Computed values

aqueous half-reaction [Cu(SO3)(H2O)3] + e⁻ ⇌ [Cu(SO3)(H2O)]⁻ + 2 H2O, ligand, in any protonation state: sulfite by ωB97M-V/C-PCM//B3LYP-D4 with no outer waters and a literature proton hydration energy (remark: the same calculation in ωB97M-V/SMD missed its lab check) → standard reduction potential vs. SHE 0.21 V
single-electron reduction of the [Ru(C₂O₄)(H₂O)₄]⁺ cation to its neutral form in water, ligand, in any protonation state: oxalate by PBE0-D3(BJ)/SMD//B3LYP-D4 with 12 explicit outer waters (remark: the method's mean absolute error on like measurements is 0.19 V) → standard reduction potential vs. SHE -0.24 V
the aqueous half-reaction [Sn(C2O4)(OH)4]²⁻ + 2 H⁺ + 2 e⁻ ⇌ [Sn(C2O4)(OH)2]²⁻ + 2 H2O, ligand, in any protonation state: oxalate by r²SCAN-D4/SMD//B3LYP-D4 with no outer waters (remark: the same calculation in ωB97M-V/SMD missed its lab check; the method's mean absolute error on like measurements is 0.26 V) → standard reduction potential vs. SHE -0.05 V
aqueous half-reaction [Mn(HO2)(H2O)5]²⁺ + e⁻ ⇌ [Mn(HO2)(H2O)5]⁺, ligand, in any protonation state: peroxide by LC-ωPBE-D3(BJ)/SMD//B3LYP-D4 with no outer waters and a literature proton hydration energy (remark: the same calculation in ωB97M-V/SMD missed its lab check; the method's mean absolute error on like measurements is 0.44 V; spin-contaminated) → standard reduction potential vs. SHE 1.02 V
aqueous half-reaction [VOF3(OH)(H2O)]⁻ + H⁺ + e⁻ ⇌ [VOF3(H2O)]⁻ + H2O by PBE0-D3(BJ)/SMD//B3LYP-D4 with no outer waters (remark: the same calculation in ωB97M-V/SMD missed its lab check; the method's mean absolute error on like measurements is 0.38 V) → standard reduction potential vs. SHE 1.08 V
aqueous half-reaction [CuI(H2O)4]⁺ + e⁻ ⇌ [CuI(H2O)3] + H2O by ωB97M-V/C-PCM//B3LYP-D4 with no outer waters and a literature proton hydration energy (remark: the same calculation in ωB97M-V/SMD missed its lab check) → standard reduction potential vs. SHE 1.11 V
the aqueous half-reaction [MoO2Cl2(OH)(H2O)]⁻ + H⁺ + e⁻ ⇌ [MoOCl2(OH)2(H2O)]⁻ by ωB97M-V/SMD//B3LYP-D4 with no outer waters (remark: this method missed its lab check; the method's mean absolute error on like measurements is 0.49 V) → standard reduction potential vs. SHE 0.49 V
aqueous half-reaction [Fe(OH)(H2O)5]²⁺ + e⁻ ⇌ [Fe(OH)(H2O)5]⁺ by ωB97M-V/SMD//B3LYP-D4 with 12 explicit outer waters (remark: the method's mean absolute error on like measurements is 0.19 V) → standard reduction potential vs. SHE 0.71 V
single-electron reduction of the [Mn(HO₂)₂(H₂O)₄]⁺ cation to its neutral form in water, ligand, in any protonation state: peroxide by ωB97M-V/SMD//B3LYP-D4 with no outer waters and a literature proton hydration energy (remark: this method missed its lab check; the method's mean absolute error on like measurements is 0.49 V) → standard reduction potential vs. SHE 0.54 V
aqueous half-reaction [Ru(C2H7NO)(H2O)4]³⁺ + e⁻ ⇌ [Ru(C2H7NO)(H2O)4]²⁺, ligand, in any protonation state: ethanolamine by r²SCAN-D4/SMD//B3LYP-D4 with no outer waters and a literature proton hydration energy (remark: the same calculation in ωB97M-V/SMD missed its lab check; the method's mean absolute error on like measurements is 0.26 V) → standard reduction potential vs. SHE 0.31 V
aqueous half-reaction [MoO(H2O)5]²⁺ + e⁻ ⇌ [Mo(OH)2(H2O)4]⁺ by r²SCAN-D4/SMD//B3LYP-D4 with 12 explicit outer waters (remark: the method's mean absolute error on like measurements is 0.30 V; a structure keeps a stray imaginary mode) → standard reduction potential vs. SHE 0.11 V
the aqueous half-reaction [CoCl3(H2O)3] + e⁻ ⇌ [CoCl3(H2O)3]⁻ by ωB97M-V/SMD//B3LYP-D4 with no outer waters and a literature proton hydration energy (remark: this method missed its lab check; the method's mean absolute error on like measurements is 0.49 V) → standard reduction potential vs. SHE 1.97 V
the aqueous half-reaction [NiCl2(H2O)4]⁺ + e⁻ ⇌ [NiCl2(H2O)4] by ωB97M-V/C-PCM//B3LYP-D4 with no outer waters and a literature proton hydration energy (remark: the same calculation in ωB97M-V/SMD missed its lab check; spin-contaminated) → standard reduction potential vs. SHE 2.57 V
the aqueous half-reaction [Mn(OH)(H2O)5]²⁺ + H⁺ + e⁻ ⇌ [Mn(H2O)6]²⁺ by r²SCAN-D4/SMD//B3LYP-D4 with no outer waters (remark: the same calculation in ωB97M-V/SMD missed its lab check; the method's mean absolute error on like measurements is 0.26 V) → standard reduction potential vs. SHE 1.13 V
the aqueous half-reaction [VCl2(H2O)4]⁺ + e⁻ ⇌ [VCl2(H2O)4] by r²SCAN-D4/SMD//B3LYP-D4 with no outer waters and a literature proton hydration energy (remark: the same calculation in ωB97M-V/SMD missed its lab check; the method's mean absolute error on like measurements is 0.26 V) → standard reduction potential vs. SHE -0.11 V
aqueous half-reaction [Cu(NH3)2(H2O)4]²⁺ + e⁻ ⇌ [Cu(NH3)2]⁺ + 4 H2O by LC-ωPBE-D3(BJ)/SMD//B3LYP-D4 with no outer waters and a literature proton hydration energy (remark: the same calculation in ωB97M-V/SMD missed its lab check; the method's mean absolute error on like measurements is 0.44 V) → standard reduction potential vs. SHE 0.96 V
aqueous half-reaction [Ir(NH3)2(H2O)4]⁴⁺ + e⁻ ⇌ [Ir(NH3)2(H2O)4]³⁺ by PBE0-D3(BJ)/SMD//B3LYP-D4 with 12 explicit outer waters (remark: the method's mean absolute error on like measurements is 0.19 V; a ligand is largely a radical, so the oxidation state is only formal) → standard reduction potential vs. SHE 3.60 V
aqueous half-reaction [CeO(H2O)6]²⁺ + e⁻ ⇌ [Ce(OH)2(H2O)5]⁺ by r²SCAN-D4/SMD//B3LYP-D4 with no outer waters and a literature proton hydration energy (remark: the same calculation in ωB97M-V/SMD missed its lab check; the method's mean absolute error on like measurements is 0.26 V; Ce's f orbital was held fixed, which can move it by several kJ/mol) → standard reduction potential vs. SHE 0.12 V
aqueous half-reaction [CuO(H2O)4]⁺ + H2O + H⁺ + e⁻ ⇌ [Cu(OH)(H2O)5]⁺ by LC-ωPBE-D3(BJ)/SMD//B3LYP-D4 with no outer waters (remark: the same calculation in ωB97M-V/SMD missed its lab check; the method's mean absolute error on like measurements is 0.44 V) → standard reduction potential vs. SHE 2.29 V
aqueous half-reaction [CrOF4(OH)]⁻ + 3 H⁺ + 3 e⁻ ⇌ [CrF4(H2O)2]⁻ by ωB97M-V/C-PCM//B3LYP-D4 with no outer waters (remark: the same calculation in ωB97M-V/SMD missed its lab check) → standard reduction potential vs. SHE 2.30 V
aqueous half-reaction [Ru(OH)4(H2O)2] + H⁺ + e⁻ ⇌ [Ru(OH)3(H2O)3] by PBE0-D3(BJ)/SMD//B3LYP-D4 with no outer waters (remark: the same calculation in ωB97M-V/SMD missed its lab check; the method's mean absolute error on like measurements is 0.38 V) → standard reduction potential vs. SHE 0.47 V
2-electron reduction of [Sb(OH)₄(H₂O)₂]⁺ to [Sb(OH)₄]⁻ and 2 H₂O in aqueous solution by PBE0-D3(BJ)/SMD//B3LYP-D4 with no outer waters and a literature proton hydration energy (remark: the same calculation in ωB97M-V/SMD missed its lab check; the method's mean absolute error on like measurements is 0.38 V) → standard reduction potential vs. SHE 0.43 V
aqueous half-reaction [RuO2F(OH)(H2O)] + H2O + 2 H⁺ + 2 e⁻ ⇌ [RuF(OH)3(H2O)2] by ωB97M-V/SMD//B3LYP-D4 with no outer waters (remark: this method missed its lab check; the method's mean absolute error on like measurements is 0.49 V) → standard reduction potential vs. SHE 1.37 V
the aqueous half-reaction [Cu(NH3)(H2O)4]²⁺ + e⁻ ⇌ [Cu(NH3)(H2O)2]⁺ + 2 H2O by r²SCAN-D4/SMD//B3LYP-D4 with no outer waters and a literature proton hydration energy (remark: the same calculation in ωB97M-V/SMD missed its lab check; the method's mean absolute error on like measurements is 0.26 V) → standard reduction potential vs. SHE 0.45 V